Calculated properties

r2SCAN meta-GGA run on amorphous Ga-Zn-O with Ga:Zn = 1:5, Zn atom (bonded to 4 O; 2.69 Å from the defect) at interstitial H (charge -1; as a hydroxyl; nearest metals Ga at 2.3 Å, Zn at 2.6 Å, Zn at 2.7 Å, Ga at 2.7 Å and Ga at 3.4 Å) (remark: not checked against measurements; a learned potential made the glass; metals trap two of the electrons, and in HSE06 such forms are almost never as stable as charge +1; without the cell's charged background, about 0.2 eV higher per unit of positive charge; with the core hole its sign may differ) finished: Zn 1s XPS binding energy shift (initial-state approximation) referenced to the mean of all Zn sites in the defect-free film = -0.29 eV, ΔE_B(Zn 1s, initial state) with respect to the same site in the defect-free cell = 0.08 eV
optB88-vdW//rev-vdW-DF2 run on the reaction Sc(CH3NCH2)(N(CH3)2)2* → Sc(N(CH3)2)2* + CH3NCH2* on Sc/Si-terminated ScSi(010) (axes c < a < b) (remark: the same calculation in rev-vdW-DF2 missed its lab check; further bonds break past the saddle) finished: E_a from the adsorbed reactant = 1.86 eV
HISS run on wurtzite gallium nitride, substitutional Si on the Ga site paired with a Ga vacancy defect (SiGa–VGa), net spin 1 μB at charge +1 and 2 μB at charge 0 (remark: the spin is unsure; may be a broken-symmetry spin state; such values missed their lab check) finished: vertical photoluminescence energy for electron capture at charge +1 = 1.91 eV, vertical photoionization energy for electron emission from charge state 0 = 3.35 eV, E_em for hole capture at q = 0 (vertical, if radiative) = 0.71 eV, vertical photoionisation energy for hole release from charge state +1 = 2.15 eV
rev-vdW-DF2 run on CH3C(CH3)NCCH3 adsorbed on Al/Cu-terminated θ-CuAl2(101) finished: Bader net charge Q_ads = -1.14 e, adsorption-induced work function shift Δφ for a surface area of 1.41 nm² per adsorbate = -0.69 eV, highest adsorbate normal-mode frequency (harmonic approximation) = 3030 1/cm
r2SCAN meta-GGA run on GaAs (gallium arsenide) in F-43m, Sb_As at the Ga core of the 30° Shockley partial dislocation, Burgers vector 1/6⟨112⟩, line along ⟨110⟩, glide plane (111), core structure: glide set, with its core atoms paired along the line, one defect per 16.0 Å of line finished: nearest-neighbor distance of Sb at the dislocation core, charge state 0 = 2.57 Å, net atomic charge of Sb at the dislocation core from Löwdin population analysis, charge state 0 = 0.21 e, lowest-energy site to core center distance (q = 0) = 3.5 Å, excess Voronoi volume of its most stable site in the clean dislocation core, for charge state 0 = 4.4 %
r²SCAN+rVV10 run on single Cu adatom on Bi-substituted Ta(110) (Bi in 1/4 of the top layer) (remark: this method missed its lab check on metal adatoms; the added element's arrangement is assumed; one such structure, met by chance) finished: adsorption energy from the free atom, once it has entered or rearranged the surface = -4.576 eV
r²SCAN ΔSCF on r²SCAN+rVV10 geometries run on clean bixbyite In2O3(111) surface, Cl atom (bonded to O of the surface) of reacted Cl2 (split into Cl (on O) and Cl (on In)), coverage 0.56 per nm² (remark: not checked against measurements; other products may be lower) finished: Cl 2p3/2 XPS shift, initial-state part (ref. Cl bonded to Cl in Cl2 gas) = -0.46 eV
transition-state theory with Eckart tunneling on PW6B95-D3(BJ)//ωB97X-D3(BJ) run on protonolysis reaction SiF3I(g) + HI(g) → SiF2I2(g) + HF(g) (remark: the same calculation in ωB97M-V missed its lab check on rates) finished: log10 k_HPL at 100 °C (k in cm³/molecule/s) = -37.3, log10 k_HPL at 200 °C (k in cm³/molecule/s) = -32.2, log10 k_HPL at 300 °C (k in cm³/molecule/s) = -28.9, log10 k_HPL at 400 °C (k in cm³/molecule/s) = -26.5
r²SCAN+rVV10 run on initially bare Mo(211), after adsorbing 16.5 N per nm², reaction NH3(g) → N(surface) + 3/2 H2(g), 0.97 nm² cell (remark: this method missed its lab check; a rebuilt layer, which a real surface needn't reach; its electronic state is in doubt; r2SCAN+rVV10's magnetism here may be an artefact) finished: coverage-averaged reaction energy, 0 → this coverage = -0.36 eV
r2SCAN meta-GGA run on RuTi in Pm-3m, Si migration by the vacancy mechanism, on Ru's site, paired with a vacancy of Ru (remark: not checked against measurements; a structure wasn't relaxed in its final electronic state; an upper bound; activation energies built on it missed their lab check) finished: barrier to long-range 3D migration = 4.12 eV, highest transition-state energy among the impurity hops, referenced to the ground-state impurity–vacancy complex = 2.42 eV
HSE06 hybrid DFT run on HfO2/SiO2 bilayer on (110) silicon, Si atom (bonded to 4 O at 1.60 to 1.73 Å; 2.3 Å from the defect's centre; 1.1 Å into the amorphous SiO2 from the Si/SiO2 interface at the channel's lower face) at interstitial H (charge +1; 1.5 Å into the amorphous SiO2 from the Si/SiO2 interface at the channel's lower face) in a stack (remark: one small model of the interface) finished: net charge on Si from ground-state IAO population analysis = 1.81 e
r²SCAN-D4/SMD//B3LYP-D4 with 12 explicit outer waters run on reaction [Cu(C10H13N2O8)]⁻(aq) ⇌ [Cu(C10H12N2O8)]²⁻(aq) + H⁺(aq), ligand, in any protonation state: ethylenediaminetetraacetate (remark: the same calculation in ωB97M-V/SMD missed its lab check; the method's mean absolute error on like measurements is 2.6 log units) finished: pK_a at 25 °C = 4.2
r²SCAN on HSE06 geometries run on HfZrO4 (HZO) in Pc, substitutional W on the Hf site paired with interstitial H (W_Hf–H_i), polar orthorhombic phase, Hf and Zr in alternate (001) planes, charge +1, spin 1, about C1 symmetry, nucleus: O with 1 W at 2.07 Å, 2 Zr at 2.14 to 2.26 Å and 1 Hf at 2.24 Å, 2.07 Å from the atom with the most spin (remark: in a test radical the isotropic part was over 25% off the all-electron value) finished: a_iso(¹⁷O) = -3.18 MHz, ¹⁷O anisotropic HFCC A_aniso (A∥ = A_iso + 2A_aniso) = 2.55 MHz
r2SCAN meta-GGA run on Si (silicon) in Fd-3m, Cd dopant at an Si lattice site, 1/2⟨110⟩{001} Lomer edge dislocation,, Burgers vector 1/2⟨110⟩, line along ⟨110⟩, glide plane (001), core structure: 5/7 ring, one defect per 15.4 Å of line (remark: the crystal between the cell's cores is strongly sheared) finished: nearest-neighbor distance of Cd at the dislocation core, charge state -1 = 2.63 Å, net atomic charge of Cd at the dislocation core from Löwdin population analysis, charge state -1 = 1.21 e, Hirshfeld moment on the Cd atom at the dislocation core (q = -1) = 0.13 μ_B, lowest-energy site to core center distance (q = -1) = 2.9 Å, excess Voronoi volume of its most stable site in the clean dislocation core, for charge state -1 = 20.7 %
DD-PBE0 on HSE06 geometries run on monoclinic zirconia in P2_1/c, substitutional Se on the O site (SeO), charge -1, spin 1/2, on the O site with 3 Zr at a mean 2.09 Å, about C1 symmetry, nucleus: Zr with 7 O at 2.06 to 2.31 Å, 5.59 Å from the atom with the most spin finished: net spin within the atom's Voronoi cell = 0.005 electrons
r2SCAN meta-GGA run on 4H-SiC in P63mc, Fe on Si's site, on the hexagonal site of Si, net spin 5 μB at charge -1 and 4 μB at charge -2 (remark: one charge would lose its carrier to a band; such barriers missed their lab check, and real ones can be far lower) finished: classical barrier to electron trapping by the defect in charge state -1, from configuration-coordinate curves = 0.06 eV, Marcus barrier height for electron trapping at the defect with charge -1 = 0.06 eV
r²SCAN ΔSCF run on monoclinic HfO2(010) between Mo(110) electrodes with 5.6 more O per nm², Hf atom (bonded to 6 O at 2.05 to 2.26 Å and 1 N at 2.09 Å; bonded to the added N; 3.2 Å into the monoclinic HfO2(010) from the electrode's outer plane) at N on O's site (1.7 Å into the monoclinic HfO2(010) from the electrode's outer plane) in a stack (remark: atoms' shifts narrowly missed their lab check; one small model of the interface; the oxide's binding energies are probably too high) finished: Hf 4f XPS binding energy difference (solid vs. Fermi level minus gas-phase HfF4 vs. vacuum level) = -9.17 eV
PW6B95-D3(BJ)//ωB97X-D3(BJ) run on reactant-side complex along the gas-phase abstraction path from MoF5 + SiCl3 to MoF4 + SiCl3F, triplet (remark: not checked against measurements) finished: H_rel (298 K, separated reactants as zero) = -26.0 kJ/mol
RPBE run on single Ni atom adsorbed at the B step edge (triangular microfacet) of Ag(111) (remark: the same calculation in r2SCAN+rVV10 missed its lab check on metal adatoms) finished: adsorption energy at the base of the step, with respect to an isolated atom (negative means binding) = -2.672 eV
r²SCAN+rVV10 run on (111) surface of cubic bixbyite Y2O3, initially clean, after substitution of 2 Br for each of 1.5 O atoms per nm², 1.94 nm² cell (remark: from a provisional projection) finished: initial-state average ICOHP of the back bonds to O left unbroken, for surface Y that gains 1 added Br neighbors = -3.77 eV, mean ICOHP of the intact Y–O back bonds after modification, for surface Y bonded to 1 added Br = -3.71 eV
DD-r²SCAN run on anatase titanium dioxide, substitutional Co on the Ti site (CoTi), net spin 3 μB at charge +2 and 2 μB at charge +1, in a metastable form at charge +2 (remark: the same atoms are lower as another defect; the host itself traps this carrier about as well) finished: (+2/+1) CTL above the VBM = 0.78 eV, (+2/+1) CTL below the CBM = 3.19 eV
ωB97X-D3(BJ) run on gas-phase reaction HfCp2Cl2 + Si(OSiH3)3 → HfCp2Cl + SiCl(OSiH3)3, second reactant: a molecular model of an E′ centre, which is a threefold Si with an unpaired electron; surface modeled: silica finished: Δ_rS(298 K, 1 bar) = 0.7 J/(mol K), change in zero-point energy on reaction = 0.5 kJ/mol
HISS run on alpha-quartz SiO2 in P3221, Al on Si's site next to As on Si's site, net spin 1 μB at charge +1 and 0 μB at charge 0 (remark: such values missed their lab check) finished: emission bandwidth at 0 K for electron capture by a center of charge +1 = 0.79 eV
r2SCAN meta-GGA run on wurtzite GaN with Be on 25% of the cation sites and Zr on 25% of the cation sites, stress-free, one quasi-random Ga24Be12Zr12N48 cell (remark: not checked against measurements) finished: c-axis longitudinal acoustic velocity with piezoelectric stiffening = 7.12 km/s
HSE06 on r²SCAN geometries run on a-Ga2O3, Ga atom (bonded to 6 O at 1.92 to 2.15 Å), defect-free, quenched sample 7 (remark: such values missed their lab check; a learned potential made the glass) finished: NQCC C_Q for Ga-71 = 18.8 MHz
harmonic transition-state theory on r²SCAN+rVV10//rev-vdW-DF2 run on reaction Al(C2H5)2(Cp)* → Al(C2H5)(Cp)* + C2H5* on Al-terminated Ni2Al3(10-11) (remark: the same calculation in rev-vdW-DF2 missed its lab check on barriers; an adsorbate's ring lies on the surface, and has nearly left its metal; no saddle was found on the path) finished: log10(k_f/s⁻¹) at 200 °C = 10.0, log10(k_f/s⁻¹) at 300 °C = 10.5, log10(k_f/s⁻¹) at 400 °C = 10.8, log₁₀(k_−1/s⁻¹), reverse step, per site with θ = 1 for each reacting adsorbate, T = 300 °C = 6.0
RPBE run on As on the Si site at the tetragonal MoSi2(110)/Ru(0001) coincidence interface, one solute atom per 1.24 nm², matched at 7:19 surface cells, rotated by 4.2°, Ru strained by 1.6% and 1.3% (remark: the same calculation in r2SCAN missed its lab check; an idealized interface, with no sites tried inside the Ru; the conductor would break within itself first) finished: change in Griffith work of interfacial separation per solute atom (Rice-Wang, negative if embrittling), solute on the MoSi2 fracture surface = -0.57 eV
rev-vdW-DF2//r²SCAN+rVV10 run on H/Ge(111) at a coverage of one H on every top-layer Ge atom, etch step (*Ge)3GeCl + Cl2(g) → (*Ge)2GeCl2 + *GeCl (Cl2 breaking the Ge-Ge back bond), 1.25 nm² cell (remark: r2SCAN+rVV10 missed its lab check on barriers; a ligand bridges two atoms, which the equation doesn't show; a lower path may exist; other bonds change too) finished: energy barrier for the reverse reaction = 0.99 eV
r2SCAN meta-GGA run on Nb in Im-3m, dissolved Sb (remark: this method missed its lab check on differences between solutes) finished: Q_vac (equilibrium, from the most stable site) = 3.17 eV
r2SCAN meta-GGA run on a-InGaZnO4, In atom (bonded to 6 O; 3.82 Å from the defect) at an O vacancy (charge +2; the missing O was bonded to 2 Ga and 1 Zn; nearest metals Zn at 2.1 Å, Ga at 2.4 Å, Zn at 2.9 Å, Ga at 2.9 Å and In at 3.1 Å) (remark: not checked against measurements; a learned potential made the glass; without the cell's charged background, about 0.2 eV higher per unit of positive charge; with the core hole its sign may differ) finished: In 1s XPS binding energy shift (initial-state approximation) referenced to the mean of all In sites in the defect-free film = 0.43 eV, ΔE_B(In 1s, initial state) with respect to the same site in the defect-free cell = 0.04 eV
HSE06 on r²SCAN geometries run on CdS:In (wurtzite, P63mc) with In_Cd on 6.25% of the Cd sublattice, 1.2×10²¹ cm⁻³, periodic array of neutral dopants, at the undoped r2SCAN+rVV10 lattice, no spin-orbit coupling (remark: not checked against measurements; the Fermi level is uncertain) finished: ε_F − ε_c = 1.295 eV
PBE0-D3(BJ)/SMD//B3LYP-D4 with 12 explicit outer waters run on aqueous reduction reaction [TiF3(OH)2]⁻ + H2O + H⁺ + e⁻ ⟶ [TiF3(OH)(H2O)2]⁻ (remark: the method's mean absolute error on like measurements is 0.19 V) finished: E°_red (vs. SHE) = -0.08 V